| formula | symmetry | system | method | result | experiment |
|---|---|---|---|---|---|
| Rb3Ca2VMo2O12 | Cc | - | DFT-r2SCAN | density 3.72 g/cm³; energy above competing phases 10 meV/atom; cohesive energy 5.43 eV/atom | - |
| GeSiO4 | C2221 | - | DFT-r2SCAN | density 3.17 g/cm³; energy above competing phases 51 meV/atom; cohesive energy 5.69 eV/atom | - |
| cubic Bi3Ti3O11 | Pn-3, cubic | - | DFT-PBEsol | density 7.96 g/cm³; energy above competing phases 42 meV/atom; states at Fermi level 0.30 per eV per atom | - |
| tetragonal Hf2Ir4InSn | P4/mmm, tetragonal | - | DFT-r2SCAN | density 16.53 g/cm³; energy above competing phases 126 meV/atom; cohesive energy 6.51 eV/atom; states at Fermi level 0.45 per eV per atom | - |
| cubic LiPdAg6 | Fm-3m, cubic | - | DFT-r2SCAN | density 9.51 g/cm³; energy above competing phases 9 meV/atom; cohesive energy 2.96 eV/atom; states at Fermi level 0.23 per eV per atom | - |
| hexagonal tin antimonide | P6_3/mmc, hexagonal | - | DFT-r2SCAN | density 6.82 g/cm³; energy above competing phases 74 meV/atom; cohesive energy 2.85 eV/atom; states at Fermi level 0.32 per eV per atom | SnSb (B1, Fm-3m): density = 6.94 g/cm³ |
| orthorhombic GaAl2N3 | Cmc2_1, orthorhombic | - | DFT-r2SCAN | density 4.28 g/cm³; energy above competing phases 2 meV/atom; cohesive energy 5.37 eV/atom | - |
| triclinic SbNOF6 | P1, triclinic | - | r2SCAN+rVV10 | density 3.77 g/cm³; energy above competing phases -60 meV/atom; cohesive energy 3.67 eV/atom | - |
| SnGe4Si2 | P-1 | - | DFT-r2SCAN | density 4.71 g/cm³; energy above competing phases 46 meV/atom; cohesive energy 3.97 eV/atom | - |
| orthorhombic Cu3TeSe2 | Imm2, orthorhombic | - | DFT-r2SCAN | density 6.31 g/cm³; cohesive energy 3.30 eV/atom; states at Fermi level 0.46 per eV per atom | - |
| orthorhombic actinium sesquioxide | Cmcm, orthorhombic | - | DFT-r2SCAN | density 9.04 g/cm³; energy above competing phases 14 meV/atom; cohesive energy 6.69 eV/atom | Ac2O3 (hexagonal, P-3m1): density = 9.19 g/cm³ (293 K) |
| Sn8Si4TeSe5S10 | P1 | - | r2SCAN+rVV10 | density 4.32 g/cm³; energy above competing phases 42 meV/atom; cohesive energy 3.90 eV/atom | - |
| hexagonal Hf8S | P-62m, hexagonal | - | DFT-PBEsol | density 13.28 g/cm³; energy above competing phases 96 meV/atom; states at Fermi level 0.80 per eV per atom | - |
| tetragonal Hg3In6P5S4 | I-4m2, tetragonal | - | DFT-PBEsol | density 5.63 g/cm³; energy above competing phases 84 meV/atom; states at Fermi level 0.18 per eV per atom | - |
| CsCr3S3 | Fmmm | - | DFT-r2SCAN | density 3.75 g/cm³; energy above competing phases 109 meV/atom; cohesive energy 3.76 eV/atom; states at Fermi level 0.60 per eV per atom | - |
| Tl2O3 | Ia-3 | no spin | DFT-r2SCAN | density 10.18 g/cm³; cohesive energy 3.32 eV/atom; states at Fermi level 0.048 per eV per atom | Tl2O3 (Ia-3): density = 10.2 g/cm³, cohesive energy = 3.12 eV per atom (heats of formation) |
| monoclinic Na4SrFe3(PO4)4 | Pm, monoclinic | - | r2SCAN+U | density 3.66 g/cm³; energy above competing phases 38 meV/atom | - |
| orthorhombic Ra2Sr4Ge3N4 | Ccce, orthorhombic | - | DFT-r2SCAN | density 5.19 g/cm³; energy above competing phases 51 meV/atom; cohesive energy 3.83 eV/atom; states at Fermi level 0.21 per eV per atom | - |
| trigonal Sc2Be4C5 | P-3m1, trigonal | no spin | DFT-r2SCAN | density 2.95 g/cm³; cohesive energy 5.87 eV/atom | - |
| monoclinic Sc8Sb2TeSeI8 | P2/m, monoclinic | - | DFT-r2SCAN | density 4.89 g/cm³; energy above competing phases 2 meV/atom; cohesive energy 3.97 eV/atom; states at Fermi level 0.39 per eV per atom | - |
| rhombohedral Ba2Sr2LaAl3Ta2O15 | R-3m, rhombohedral | - | DFT-r2SCAN | density 7.05 g/cm³; energy above competing phases 23 meV/atom; cohesive energy 6.61 eV/atom | - |
| hexagonal Hf3BeB4C | P-6m2, hexagonal | - | DFT-r2SCAN | density 11.15 g/cm³; energy above competing phases 44 meV/atom; cohesive energy 7.06 eV/atom; states at Fermi level 0.09 per eV per atom | - |
| tetragonal La5AsS4 | I4/mmm, tetragonal | - | r2SCAN+rVV10 | density 5.71 g/cm³; energy above competing phases 7 meV/atom; cohesive energy 5.98 eV/atom; states at Fermi level 0.46 per eV per atom | - |
| tetragonal ordered MgSe0.5S0.5 | P4/mmm, tetragonal | - | r2SCAN+rVV10 | density 3.51 g/cm³; energy above competing phases 22 meV/atom; cohesive energy 3.92 eV/atom | - |
| monoclinic ordered MoTe1.5Se0.5 | Pm, monoclinic | - | r2SCAN+rVV10 | density 7.35 g/cm³; energy above competing phases 17 meV/atom; cohesive energy 4.10 eV/atom | - |
| triclinic RbCrTiV2O8 | P-1, triclinic | - | r2SCAN+U | density 4.62 g/cm³; energy above competing phases 8 meV/atom | - |
| tetragonal rubidium tetrafluoroaluminate | P4/mbm, tetragonal | - | DFT-r2SCAN | density 3.81 g/cm³; cohesive energy 4.95 eV/atom | - |
| rhombohedral Pb3Rh2Se3 | R-3, rhombohedral | - | r2SCAN+rVV10 | density 9.10 g/cm³; energy above competing phases 96 meV/atom; cohesive energy 4.04 eV/atom; states at Fermi level 0.11 per eV per atom | - |
| tetragonal Ga4GeS4 | I-4, tetragonal | - | r2SCAN+rVV10 | density 4.06 g/cm³; energy above competing phases 29 meV/atom; cohesive energy 3.83 eV/atom | - |
| triclinic Cu2In2SnS5 | P1, triclinic | - | r2SCAN+rVV10 | density 4.80 g/cm³; energy above competing phases 32 meV/atom; cohesive energy 3.82 eV/atom | - |
| trigonal Hf2Zr2C3Cl2 | P-3m1, trigonal | - | r2SCAN+D4 | density 7.59 g/cm³; energy above competing phases 23 meV/atom; states at Fermi level 0.16 per eV per atom | - |
| GdLuO3 | R-3 | - | DFT-r2SCAN | density 8.76 g/cm³; cohesive energy 7.12 eV/atom | - |